{"compound": "SrCuTaS4", "space_group": "P21/m, no. 11", "method": "GGA-PBEsol", "remark": "doubtful", "hole mass (harmonic mean over directions) [m_e]": 2.233}
{"compound": "tin(IV) sulfide", "space_group": "I41/amd, no. 141", "system": "lead at the tin position, 1 out of 8", "method": "GGA-PBEsol", "substitution energy [eV]": 1.34}
{"compound": "BGO (BGO)", "system": "titanium at the bismuth position, 1 out of 8", "method": "HSE06", "calculated widest gap near the Fermi level [eV]": 2.967, "calculated gap between filled and empty levels [eV]": 2.967, "net spin moment of the cell [μB]": 1, "largest spin moment on one atom [μB]": 0.716, "measured": "undoped Bi4Ge3O12 (eulytite, I-43d): band gap 4.1 eV (298 K, approximate value)"}
{"compound": "Hf3RhCoCuAl3", "space_group": "P-6", "system": "neutral Co-on-Al antisite, 27-atom cell", "method": "r²SCAN", "mean outward shift of the defect site's first shell of neighbours [Å]": 0.050, "largest shift of a host atom [Å]": 0.125}